First-principles data

When a neutral Si-on-W antisite in TiWSi [Pnma] (24-atom cell) is calculated with DFT (r2SCAN), the electronic DOS in a window of about ±0.4 eV centered on the Fermi energy is 0.440 states/eV per atom. When the neutral point defect V$_{\mathrm{Ge}}$ (next to 2 Ge and 7 Sc) in Sc$_{3}$Ge$_{4}$ [Cmcm] (periodic cell with 42 atoms) is calculated with HISS, the electronic DOS in a window of about ±0.4 eV centered on the Fermi energy is 0.305 states/eV per atom. We ran DFT-PBEsol on LaAg$_{2}$AlIn [P4/mmm] and found that its electronic DOS in a window of about ±0.4 eV centered on the Fermi energy is 0.631 states/eV per atom. When a 2D form of FePd$_{2}$O$_{6}$ is calculated with r2SCAN+rVV10 (remark: doubtful: the cell's symmetry or starting geometry may have kept it from a lower structure), the electronic DOS in a window of about ±0.4 eV centered on the Fermi energy is 0.321 states/eV per atom and the spin polarization near E$_{F}$ is 90.14 %. We ran DFT-PBEsol on Y$_{3}$RhAg$_{2}$Ga$_{3}$ [P$\bar{6}$2m] and found that its electronic DOS in a window of about ±0.4 eV centered on the Fermi energy is 0.778 states/eV per atom, its Voigt–Reuss–Hill shear modulus is 27.03 GPa, its E$_{Hill}$ is 73.80 GPa, its c$_{11}$ is 122.2 GPa, its c$_{12}$ is 64.57 GPa and its c$_{13}$ is 84.80 GPa. We ran DFT (LDA) on mcbirneyite (copper(II) orthovanadate) and found that its electronic DOS in a window of about ±0.4 eV centered on the Fermi energy is 0.490 states/eV per atom, its spin polarization near E$_{F}$ is -2.48 % and its maximum atom-resolved spin moment is 0.067 μB. When the neutral point defect O$_{\mathrm{i}}$ in LaAu$_{2}$Ge$_{2}$ [P4/nmm] (periodic cell with 40 atoms) is calculated with DFT (r2SCAN), the electronic DOS in a window of about ±0.4 eV centered on the Fermi energy is 0.325 states/eV per atom. When the point defect Fe$_{\mathrm{Ru}}$ (8-fold site) in V$_{4}$Ru$_{3}$Co [P4/mmm] (1 of 12 replaced) is calculated with DFT-PBEsol, the electronic DOS in a window of about ±0.4 eV centered on the Fermi energy is 1.323 states/eV per atom, the spin polarization near E$_{F}$ is 8.28 %, the total spin magnetic moment of the cell is 9.973 μB and the maximum atom-resolved spin moment is 1.895 μB. We ran optB88-vdW on IrCu$_{2}$Al$_{9}$ [P4/mmm] and found that its electronic DOS in a window of about ±0.4 eV centered on the Fermi energy is 0.322 states/eV per atom. We ran HSE03 on CrIr2Zn [P4/mmm] and found that its electronic DOS in a window of about ±0.4 eV centered on the Fermi energy is 0.531 states/eV per atom. When a neutral Pd-on-Rh antisite (next to 3 In, 1 Pd, 3 Rh and 4 Y) in Y2Rh3PdIn2 [P3m1] (32-atom cell) is calculated with MGGAC, the electronic DOS in a window of about ±0.4 eV centered on the Fermi energy is 0.555 states/eV per atom. When the point defect Si$_{\mathrm{Al}}$ (4-fold site) in La$_{2}$Ag$_{4}$ZnAl$_{3}$ [C222] (1 of 9 replaced) is calculated with DFT-PBEsol, the electronic DOS in a window of about ±0.4 eV centered on the Fermi energy is 0.627 states/eV per atom.